Calculated properties

Compound	Symmetry	System	Method	Remark	Result
Al6N4PSb	Cm	neutral Al vacancy (site 2 of 6), 24-atom cell	DFT (PBEsol)	-	mean density of states in a window of roughly ±0.4 eV centred on E_F 0.203 states/eV per atom
CoCuP	P4/nmm	-	DFT (PBEsol)	-	mean density of states in a window of roughly ±0.4 eV centred on E_F 0.565 states/eV per atom
CuSe₄Ta₄Te₄	I-4m2	neutral Te vacancy defect, 26-atom supercell	DFT (PBEsol)	doubtful: the average over energy may be far from the value at the Fermi level itself, and can even change the other way	mean density of states in a window of roughly ±0.4 eV centred on E_F 0.459 states/eV per atom
CsCl-type RuV	-	Fe replacing vanadium, on 1 of 16 sublattice sites	DFT (PBEsol)	-	mean density of states in a window of roughly ±0.4 eV centred on E_F 1.375 states/eV per atom; electron spin polarization in an energy window around E_F -8.68 %; total spin magnetic moment of the cell 2.306 Bohr magnetons; largest local magnetic moment (spin contribution) 2.698 Bohr magnetons
La2AgAu3Sn4	P-4m2	neutral La vacancy, 30-atom cell	r2SCAN meta-GGA	-	mean density of states in a window of roughly ±0.4 eV centred on E_F 0.386 states/eV per atom
IrO₆RhSr	P312	-	DFT (PBEsol)	-	mean density of states in a window of roughly ±0.4 eV centred on E_F 0.684 states/eV per atom; electron spin polarization in an energy window around E_F 7.19 %; largest local magnetic moment (spin contribution) 0.485 Bohr magnetons
C₅Ti₈	R-3m	Ge replacing C (site 3 of 3), on 1 of 10 sublattice sites	r2SCAN meta-GGA	doubtful: the average over energy may be far from the value at the Fermi level itself, and can even change the other way	mean density of states in a window of roughly ±0.4 eV centred on E_F 0.510 states/eV per atom
AlFe₄Hf₅	P4/mmm	-	rMS-RPBEl	-	mean density of states in a window of roughly ±0.4 eV centred on E_F 0.492 states/eV per atom; electron spin polarization in an energy window around E_F 37.32 %; largest local magnetic moment (spin contribution) 0.936 Bohr magnetons